First-principles data

Crystal; Space group; System; Functional; Remark; ΔE_sub [eV]
Zr4N3; P-1; Hf substituting for Zr (5-fold site), 1 in 16; r²SCAN+SOC; doubtful: it includes the strain energy of another functional's geometry; 0.09
orthorhombic Pd3B; Pnma; copper substitutional on palladium (13-fold site), 1 out of 24; DFT-HSE06; doubtful: it includes the strain energy of another functional's geometry; 0.49
rhombohedral SbSeCl; R-3m; germanium substitutional on antimony, 1 out of 8; r²SCAN+D3(BJ); -; 0.55
tetragonal Rb3MgH5; I4/mcm; antimony substitutional on magnesium, 1 out of 4; DFT-HSE06; doubtful: it includes the strain energy of another functional's geometry; 2.65
monoclinic Sn2Ge3Si7; Cm; gallium substitutional on germanium (next to 2 Ge and 2 Si), 1 out of 9; DFT-PBEsol; -; 0.19
cubic RuO2; Pa-3; arsenic substitutional on ruthenium, 1 out of 8; BEEF-vdW; doubtful: it includes the strain energy of another functional's geometry; 1.22
TaVMo6; P4/mmm; Sc substituting for Ta, 1 in 4; MACE-MPA-0 (machine-learned potential); -; 0.72
Ti3Ge; I4/mmm; Ga substituting for Ge, 1 in 9; SevenNet-0 (machine-learned potential); -; 0.37